PET-OMat-S (machine-learned potential) predicts that the (100) surface of Ga2BAs3 (space group Imm2, #44) (7.6 Å slab) has a surface energy per unit area of 0.54 J m-2.
r²SCAN predicts that the (010) surface of FeB-type YPt (9.0 Å slab) (remark: doubtful: it includes the strain energy of another functional's geometry) has a surface energy per unit area of 1.49 J m-2.
revPBE gives the (010) surface of Al3PAs2 (space group Cc, #9) (11.9 Å slab) (remark: doubtful: it includes the strain energy of another functional's geometry) a surface energy per unit area of 0.71 J m-2.
r²SCAN predicts that the (11-20) surface of Ga2AlAs3 (space group P3m1, #156) (6.0 Å slab) has a surface energy per unit area of 0.81 J m-2.
EAM (force field) predicts that the (10-10) surface of L11 NiCu (3.6 Å slab) has a surface energy per unit area of 1.87 J m-2.
GGA-PBE predicts that the (100) surface of Pt3Au2Cu (space group C2/m) (12.9 Å film) has a surface energy per unit area of 1.46 J m-2.
GGA-PBE predicts that the (001) surface of W2MoSi6 (space group C222, #21) (13.2 Å slab) (remark: doubtful: it includes the strain energy of another functional's geometry) has a surface energy per unit area of 1.97 J m-2.
GGA-PBE predicts that the (100) surface of D0a NbNi3 (6.4 Å slab) has a surface energy per unit area of 2.10 J m-2.
DFT-LDA gives the (100) surface of PtNiSi2 (space group Pmn21, #31) (5.2 Å slab) a surface energy per unit area of 2.12 J m-2.
r²SCAN gives the (100) surface of RuCoNiCu (space group I-4m2, #119) (3.6 Å slab) (remark: doubtful: it includes the strain energy of another functional's geometry) a surface energy per unit area of 2.24 J m-2.
DFT-LDA gives the (010) surface of PtPdSi2 (space group Pmc21, #26) (11.9 Å slab) a surface energy per unit area of 2.38 J m-2.
GGA-PBE predicts that the (100) surface of KIn2Ga2 (space group I4/mmm, #139) (9.2 Å slab) (remark: doubtful: it includes the strain energy of another functional's geometry) has a surface energy per unit area of 0.39 J m-2.